Simulation summary

Q: What does HSE06 give for Ga substituting for Ge in Sr2GeAsSb (space group P-1) (1 in 6)?
A: The substitution energy is -0.32 eV.